{"formula": "HfCoSn", "sg": "P-62c", "case": "neutral Sn-on-Co antisite (9-fold site), 36-atom cell, from the pure elements", "xc": "optB86b-vdW", "remark": "doubtful: it includes the strain energy of another functional's geometry", "E_form [eV]": 4.04}
{"formula": "Zr3TiAs4", "sg": "P3m1", "case": "neutral Zr vacancy (site 3 of 3), 32-atom cell, from the pure elements", "xc": "DFT-HSE06", "remark": "doubtful: it includes the strain energy of another functional's geometry", "E_form [eV]": 3.22}
{"formula": "RbBe4As3", "sg": "P4/mmm", "case": "neutral As vacancy (4-fold site), 32-atom cell, from the pure elements", "xc": "DFT-r2SCAN", "E_form [eV]": 3.92}
{"formula": "rhombohedral Sn4S3Se4Te", "sg": "R3m, No. 160", "case": "Va_S^{×} defect, 24-atom cell, chemical potentials of the pure elements", "xc": "DFT-r2SCAN", "E_form [eV]": 1.56}